Relaxed structures from a DFT study of the gas-phase ligand exchange Rh(Me-amd)(CO)2 + SiH3N(CH3)2 → Rh(N(CH3)2)(CO)2 + SiH3N(C(CH3)(NCH3))(CH3); Me-amd: N,N'-dimethylacetamidinate

They can include metastable forms and fragments. Learned potentials proposed many of the starting structures.

An intermediate (8 C, 18 H, 3 N, 2 O, 1 Rh and 1 Si atoms, singlet), relaxed in ωB97X-D3(BJ):
33
pbc="F F F"
Rh 0.17 1.584 1.118
C -0.087 -0.934 2.723
H 0.364 -1.938 2.727
H 0.62 -0.266 3.231
H -1.014 -0.963 3.322
N -0.317 -0.429 1.368
C -0.803 -1.243 0.46
C -1.243 -2.638 0.857
H -0.42 -3.356 0.709
H -1.544 -2.678 1.909
H -2.091 -2.973 0.251
N -0.905 -0.895 -0.83
C -1.37 -1.9 -1.792
H -0.795 -2.834 -1.706
H -2.445 -2.121 -1.688
H -1.22 -1.509 -2.806
C 0.739 3.361 0.993
O 1.093 4.446 0.952
C -0.79 2.005 2.669
O -1.407 2.256 3.597
C 1.971 -0.1 -0.701
H 2.959 0.204 -0.315
H 2.112 -0.488 -1.729
H 1.596 -0.91 -0.068
N 1.046 1.035 -0.719
C 1.712 2.125 -1.444
H 2.058 1.777 -2.434
H 1.011 2.955 -1.613
H 2.586 2.502 -0.886
Si -0.671 0.733 -1.68
H 0.141 0.57 -2.937
H -2.031 0.513 -2.351
H -1.03 2.108 -1.187
